Simulation summary

HISS gives an O vacancy near the nitrided SiO2/4H-SiC interface (polar faces) (in a-SiO2 at a distance of 3.0 Å from interface 1, where the 4H-SiC (0001) Si face meets nitrided SiO2, position coordinated to 2 Si) (remark: one site in one model; a metastable level in HSE06; a lower state of another sort isn't counted; the same calculation in HSE06 missed its lab check) a thermodynamic charge-state transition energy (+2/+1) measured from the valence band top of 4H-SiC of 1.49 eV.